Calculated properties

r²SCAN predicts that the 12 Zn atoms in amorphous In-Ga-Zn oxide (In:Ga:Zn = 3:2:1) (defect-free, quenched sample 6) (remark: not checked against measurements; a learned potential made the glass) has a mean initial-state ΔE_B(Zn 1s) for the 7 sites with Zn–O coordination number 4 (zero at the mean of all Zn sites) of 0.08 eV and a mean initial-state ΔE_B(Zn 1s) for the 5 sites with Zn–O coordination number 5 (zero at the mean of all Zn sites) of -0.12 eV. r²SCAN gives an In atom (bonded to 5 O and 1 H; to 5 O without the defect; 2.29 Å from the defect) at an O vacancy holding one H (charge -1; as H on metal; the missing O was bonded to 3 In; nearest metals In at 2.0 Å, In at 2.1 Å, In at 2.3 Å, In at 3.1 Å and In at 3.3 Å) in amorphous InGaZnO_x (In/Ga/Zn molar ratio 4/1/1) (remark: such values missed their lab check, which had only other elements; a learned potential made the glass; metals trap two of the electrons, and in HSE06 such forms are almost never as stable as charge +1; includes a lasting rearrangement of the glass) a ¹¹⁵In C_Q of 223 MHz and a η_Q of 0.54. r²SCAN predicts that an O atom (bonded to 3 In and 1 Zn; 3.84 Å from the defect) at interstitial H (charge -1; as H on metal; nearest metals Zn at 1.7 Å, Zn at 1.9 Å, Zn at 2.5 Å, Zn at 2.8 Å and Zn at 3.1 Å) in amorphous InGaZnO_x (In/Ga/Zn molar ratio 2/1/3) (remark: such values missed their lab check; a learned potential made the glass; usually not the lowest form at this charge; includes a lasting rearrangement of the glass) has a ¹⁷O quadrupolar coupling constant C_Q of -2.71 MHz and a η_Q of 0.38. HSE predicts that the Sb–vacancy pair (E center) in diamond-cubic Ge in Fd3̄m (in its lowest form at each charge) (remark: the spin is unsure) has an ε(-1/-2) − E_VBM at ΔV/V = -1.5% (hydrostatic) of 0.414 eV, an ε(-1/-2) − E_VBM at ΔV/V = +1.5% (hydrostatic) of 0.420 eV, an ε(-1/-2) − E_VBM at -2% (001) biaxial strain, lowest-energy orientation of 0.314 eV, an ε(-1/-2) − E_VBM at +2% (001) biaxial strain, lowest-energy orientation of 0.219 eV, a defect level E(-1/-2) − E_v in the most stable orientation, uniaxially stressed along [110] to -1% strain of 0.310 eV and a defect level E(-1/-2) − E_v in the most stable orientation, uniaxially stressed along [110] to +1% strain of 0.381 eV. r2SCAN ΔSCF on r2SCAN+rVV10 geometries gives an F atom (bonded to Xe) of intact adsorbed XeF2 on bare monoclinic ZrO2(-111) (coverage 0.75 per nm²) (remark: not checked against measurements; at best metastable, as a reacted form is lower; less sure, as electrons probably drifted into a level that the hole pulls down) a ΔBE(F 1s) vs. F bonded to Xe in XeF₂(g) of -1.00 eV and a F 1s core-level shift minus its initial-state part, relative to F bonded to Xe in gas-phase XeF₂ of -2.00 eV. optB88-vdW//rev-vdW-DF2 gives the reaction AlH(CH3)2* → AlH(CH3)* + CH3* on Al-terminated γ-TiAl(110) precovered with 7.3 I per nm² (1.37 nm² cell) (remark: the same calculation in rev-vdW-DF2 missed its lab check on clean surfaces' barriers; the layer has a lower arrangement that the search missed; the barrier may be too high, as the path starts above the reactants' lowest state; the surface itself rearranges; counts from the reactant's rearranged layer; the top may be too high, as its layer is in a higher form than the reactant's; the search may have missed a lower arrangement of the layer; may include a further rebuilding of the surface; no saddle was found on the path; it binds differently on the clean surface; the clean surface's value is doubtful) a highest energy along the proposed pathway minus the clean-surface value, both relative to the gas phase of 1.52 eV. LDA on r2SCAN+rVV10 geometries gives a shorted capacitor of polar (Pca21) Hf0.5Zr0.5O2 (001) between RuAl(110) electrodes (8 cation planes thick, ordered alloy, CsCl-type RuAl strained to fit the film, abrupt single-domain model, polarization counted from cubic fluorite, with 1/2 O removed for each outermost cation at its top interface, polarized away from the top interface) (remark: the same calculation in HSE06 missed its lab check) an electron Schottky barrier height with polarization pointing away from the interface of 1.12 eV, an n-type SBH (polarization into the interface) of 1.48 eV, a hole SBH at the interface on the tail side of the polarization vector of 2.89 eV and an E_F − E_V at the interface that the polarisation points towards of 2.53 eV. G0W0@ωB97X-D3(BJ)//ωB97X-D3(BJ) gives gaseous ZrF3(OH) (name: trifluoro(hydroxo)zirconium) (remark: not checked against measurements) a binding energy of occupied level 1 counted down from the HOMO, degenerate levels counted once of 13.1 eV, a binding energy of occupied level 2 counted down from the HOMO, degenerate levels counted once of 14.8 eV, a binding energy of occupied level 3 counted down from the HOMO, degenerate levels counted once of 15.6 eV, a binding energy of occupied level 4 counted down from the HOMO, degenerate levels counted once of 16.0 eV, a binding energy of occupied level 5 counted down from the HOMO, degenerate levels counted once of 18.0 eV and a binding energy of occupied level 6 counted down from the HOMO, degenerate levels counted once of 31.1 eV. PBE0-D3(BJ)//ωB97X-D3(BJ) gives the gas-phase conversion of Pt(CH₃)₂(CO)₂ to Pt(CH₃O)(CH₃)(CO)₂ via protonolysis by CH₃OH with release of CH₄ (remark: the same calculation in ωB97M-V missed its lab check on activation energies) an enthalpy of activation at 298 K (singlet pathway, from separated reactants) of 153.8 kJ mol⁻¹. HSE gives H at an interstitial site in low-density amorphous InGaZnO₄, ρ = 5.24 g cm⁻³ (168-atom sample no. 2, Fermi level at the conduction band minimum, against ½H2) (remark: a learned potential made the glass; the activation energy is too high, to judge by measurements) a sum of the lowest formation energy and the long-range migration barrier, charge +1 of 0.33 eV. RPBE gives in-plane O diffusion at the Al(111)/TiN(111) coincidence interface (Ti-terminated TiN) (matched at 13:12 surface cells, rotated by 16.1°, TiN strained by -1.7% and -1.7%) (remark: the same calculation in r2SCAN missed its lab check; an idealized interface) an O interstitial migration barrier along [1̄01] of 0.95 eV and an O interstitial migration barrier along [12̄1] of 0.95 eV. HSE06 ΔSCF gives a Si atom (bonded to 4 O at 1.57 to 1.79 Å; 2.8 Å from the defect's centre; 5.0 Å into the amorphous SiO2 from the interface at the C face (000-1) of 4H-SiC) at an O vacancy (charge +2; 2.3 Å into the amorphous SiO2 from the interface at the C face (000-1) of 4H-SiC) in a stack of N-incorporated SiO₂ on the polar surfaces of 4H-SiC (remark: atoms' shifts narrowly missed their lab check; one small model of the interface; the frozen core made Si's shifts 12% too large in test molecules; includes this model's interface dipole; not converged with the cell's size) a Si 2p XPS chemical shift from the mean binding energy in the defect-free 4H-SiC interior of 4.60 eV. transition-state theory on r2SCAN+rVV10 predicts that the reaction CH3* + H* → CH4(g) (recombinative desorption) at two top atoms that face each other across a trough (Al-CH3 and Sb-H) on otherwise unpassivated AlSb(110) surface (1.61 nm² cell) (remark: this method missed its lab check on barriers) has a base-10 logarithm of the barrier-crossing rate constant in s⁻¹ at 400 °C of 4.8, a base-10 logarithm of the barrier-crossing rate constant in s⁻¹ at 550 °C of 6.2 and a base-10 logarithm of the barrier-crossing rate constant in s⁻¹ at 700 °C of 7.1. r²SCAN predicts that the O interstitial neighboring a vacant Al site in YAl₂ in Fd3̄m (remark: not checked against measurements) has an E_f − E_f,min for O sites, Al-rich limit bounded by zero native defect formation energy of 2.09 eV, an E_f − E_f,min for O sites, Y-rich limit bounded by zero native defect formation energy of 0.74 eV and a formation energy above that of the most favorable O site, for chemical potentials at the middle of their allowed range of 1.41 eV. DD-RSH-CAM predicts that Ir on Al's site in Al8SbAs7 in F-43m (an ordered alloy, on the 16e site with 3 As + 1 Sb neighbours at a mean 2.49 Å) has an emission FWHM at 300 K for electron capture in charge state +1 of 0.26 eV. LC-ωPBE-D3(BJ)/SMD//B3LYP-D4 gives Si-N bond breaking in silicon nitride (modeled by the cluster Si(NH₂)(OH)₂-NH₂) by an aqueous F⁻/NH₄⁺ etchant (3 further explicit waters, etchant at 1 mol/L, its parts already together, associative path) (remark: this method missed its lab check; in ωB97M-V/SMD it lies below a neighboring minimum, so is no barrier from that side) a ΔG of TS2 vs. separated reactants (H transfer, 25 °C) of 30.2 kJ mol⁻¹. ωB97X-D3(BJ) predicts that gaseous WCl5(py)⁺ (singlet, cation of: pentachloro(pyridine)tungsten) has a widest Cl–W–N angle of 180 deg. HSE06 on r2SCAN+rVV10 geometries gives the noncentrosymmetric orthorhombic Pca2₁ polymorph of Hf₀.₅Zr₀.₅O₂ (clamped to the polar phase's (101) plane at +3% biaxial strain, in its own lowest orientation, one quasi-random Hf16Zr16O64 cell) (remark: not checked against measurements) a highest occupied electronic level measured from that of the polar Pca2_1 film, with energies lined up at the anions of 0.00 eV and a ΔE_C relative to the polar Pca21 film (aligned at the anions) of 0.00 eV. r²SCAN predicts that an O atom (bonded to 2 In and 1 Ga; to 1 In, 1 Ga and 1 Zn without the defect; 2.71 Å from the defect) at an O vacancy holding one H (charge +1; as H on metal; the missing O was bonded to 3 In; nearest metals In at 2.0 Å, In at 2.1 Å, In at 2.4 Å, Ga at 3.1 Å and Zn at 3.3 Å) in amorphous In-Ga-Zn oxide (In:Ga:Zn = 2:3:1) (remark: not checked against measurements; a learned potential made the glass; without the cell's charged background, about 0.2 eV higher per unit of positive charge; with the core hole its sign may differ) has a ΔE_B(O 1s, initial state) with respect to the pristine-film O average of 0.11 eV and an initial-state O 1s core-level binding energy shift relative to the same atom in the defect-free structure of 0.24 eV. harmonic transition-state theory on rev-vdW-DF2 predicts that the reaction CH3CH2I* → C2H5* + I* on Rh(111) precovered with 1.9 (MeCp) per nm² (1.57 nm² cell) (remark: this method missed its lab check on clean surfaces' barriers; any barrier to entering the layer is left out) has a log10 of the reactive sticking coefficient at 300 °C, neglecting site blocking by the layer of 0.0. RPBE//rev-vdW-DF2 gives SiH₂I₂ at Ni-terminated Ni₂Si(100) (δ phase, b < a < c axis convention) precovered by 2.9 PF₃ per nm² (1.05 nm² cell) (remark: the same calculation in rev-vdW-DF2 missed its lab check on clean surfaces; the layer rearranges into a higher form than its reference, and a lower one may exist; a pose with a barely broken bond is lower; an adsorbate has partly split; an adsorbed state may be short-lived; it may split as it lands) an E_ads (negative if bound) of -0.44 eV and a change in adsorption energy relative to the clean surface (positive = weaker binding) of 0.90 eV. r2SCAN on HSE06 geometries predicts that a S substitutional on O in ordered Hf₀.₅Zr₀.₅O₂ in Pc (polar orthorhombic phase, Hf and Zr in alternate (001) planes, charge +1, spin 1/2, on the O site with 2 Hf and 1 Zr at a mean 2.11 Å, about C1 symmetry, nucleus: Zr with 6 O at 2.03 to 2.35 Å and 1 S at 2.50 Å, 2.5 Å from the atom with the most spin) (remark: this charge is never the stable one; the isotropic part lacks core polarization; in a test radical the isotropic part was over 25% off the all-electron value) has a ⁹¹Zr anisotropic hyperfine coupling constant b (A∥ = a + 2b) of 0.19 MHz. DD-PBE0 on HSE06 geometries gives a Ga-on-As antisite defect neighboring a N substitutional on As in ZB GaAs (charge 0, spin 1, about Cs symmetry, nucleus: N with 4 Ga at 2.04 to 2.06 Å, part of the defect, 3.96 Å from the atom with the most spin) (remark: the ground state is unsure) an isotropic hyperfine parameter A_iso of ¹⁴N of -0.59 MHz, a nitrogen-14 anisotropic hyperfine parameter (A∥ − a)/2 of -0.10 MHz, an e²Qq/h (¹⁴N) of -0.50 MHz and an atomic spin population (Voronoi partitioning) of -0.002 electrons. HISS predicts that a V_O–F complex near the a-SiO₂/β-Ga₂O₃(2̄01) interface (1.0 Å into the β-Ga2O3 from interface 1) (remark: one site in one model; not checked against measurements) has a passivation reaction energy (negative if exothermic) exchanging atoms with F2 molecules (Fermi level at mid-gap of β-Ga2O3) of -4.30 eV and a passivation reaction energy (negative if exothermic) from HF, releasing 1/2 H2 (Fermi level at mid-gap of β-Ga2O3) of -1.26 eV. GGA-PBEsol gives diffusion of the interstitial O along the coincidence interface of Al3Sc(111) with Ru(0001) (matched at 3:13 surface cells, rotated by 16.1°, Ru strained by 2.7% and 2.7%) (remark: the same calculation in r2SCAN missed its lab check; an idealized interface) a segregation energy relative to the same defect in bulk Al₃Sc (negative = favourable) of -0.54 eV. r2SCAN-D4/SMD//B3LYP-D4 gives water-induced Si-O bond cleavage of the Si(C₆H₅)(OH)₂-OSiH₃ cluster (low-k film or silane monolayer model) in aqueous solution (3 further explicit waters, in pure water, associative path) (remark: this method missed its lab check) a reactant-complex free energy at 25 °C, referenced to the free reactants of 0.8 kJ mol⁻¹, a Gibbs energy of activation Δ‡G for TS1 measured from the isolated reactants (formation of the Si-O bond, 25 °C) of 49.5 kJ mol⁻¹, a Gibbs free energy of the first intermediate (adduct) relative to the separated reactants at 25 °C of 47.2 kJ mol⁻¹, a ΔG of TS2 vs. separated reactants (H transfer, 25 °C) of 74.7 kJ mol⁻¹, a second-intermediate free energy referenced to the free reactants (adduct, 25 °C) of 76.3 kJ mol⁻¹ and a free energy of the product complex with respect to the isolated reactants at 25 °C of 18.2 kJ mol⁻¹. ωB97M-V//r2SCAN+rVV10 predicts that the reaction In* + 3 F* + Hacnac(g) → In vacancy + InF2(acnac)(g) + HF(g) (acnac = 4-iminopent-2-en-2-olate) at a top In atom (originally bonded to 6 F) on InF₃(011̄2) (1.17 nm² cell) (remark: r2SCAN+rVV10 missed its lab check on which materials etch) has a ΔE_overall per atom removed of 3.89 eV. r²SCAN predicts that an O atom (bonded to 4 In; 3.77 Å from the defect) (the higher in coupling of 2 such) at an O vacancy with one H 3.3 Å away (charge -1; as H on metal; the missing O was bonded to 2 Ga and 1 Zn; the metals nearest to the vacant site are Ga at 1.6 Å, In at 2.0 Å, Ga at 2.2 Å, Zn at 3.3 Å and In at 3.7 Å) in amorphous InGaZnO_x (In/Ga/Zn molar ratio 10/1/1) (remark: such values missed their lab check; a learned potential made the glass; it may ionize in a larger cell; metals trap two of the electrons, and in HSE06 such forms are almost never as stable as charge +1; includes a lasting rearrangement of the glass) has a ¹⁷O quadrupolar coupling constant C_Q of 2.19 MHz and a η_Q of 0.20. PBEsol on HSE06 geometries gives an Au substitutional on In in ZB InP (charge +1, spin 3/2, about Td symmetry, nucleus: P with 1 Au at 2.45 Å and 3 In at 2.58 Å, 2.45 Å from the atom with the most spin, mean of 4 alike) (remark: the ground state is unsure; a mean over unlike nuclei or directions; not a gapped ground state in this method; the isotropic part lacks core polarization; in a test radical the isotropic part was over 25% off the all-electron value) a ³¹P isotropic hyperfine interaction a_iso of 48.9 MHz and a ³¹P anisotropic hyperfine coupling constant b (A∥ = a + 2b) of 18.4 MHz. r2SCAN+rVV10 predicts that a C atom (in C10H14CuO4; bonded to 3 H and C; one of 4 alike) of the adsorbed product of the step Cu(acac)2 → Cu(acac)* + acac* on adsorbate-free Cu(111) (coverage 1.14 per nm²) (remark: the product may have lower forms) has a bond length d(C-H) of 1.09 Å, a C-C bond distance of 1.50 Å and a height above the topmost non-hydrogen atom of the adsorbate-free surface of 3.7 Å. DD-r2SCAN predicts that Sb on Y's site in cubic Y2O3 in Ia-3 (on the Y site with 6 O neighbours at a mean 2.28 Å, net spin 1 μB at charge +1 and 0 μB at charge 0) (remark: one charge is never the lowest (negative U); the host also self-traps holes; such values missed their lab check) has an emission bandwidth at 0 K for hole capture by a center of charge 0 of 0.56 eV. rev-vdW-DF2//r2SCAN+rVV10 gives the reaction In* + 3 F* + N2H4(g) → In vacancy + InF3(N2H4)(g) at a top In atom (originally bonded to 3 O and 3 F) on F-terminated bixbyite In₂O₃(111) (3.4 F nm⁻²) (1.78 nm² cell) (remark: not checked against measurements) a ΔE_overall per atom removed of 4.09 eV.